* CO* → C* + O* on CO-precovered Rh(111) (6.0 CO/nm²), cell cross-section 1.01 nm^2: rev-vdW-DF2 C-O bond length in the transition state (breaking bond) 1.92 Å, magnitude of the imaginary vibrational wavenumber at the saddle point, slab kept rigid 417 cm⁻¹, Bader charge on the adsorbate in the transition state (net) -0.81 e, zero-point energy correction to the forward activation energy -0.07 eV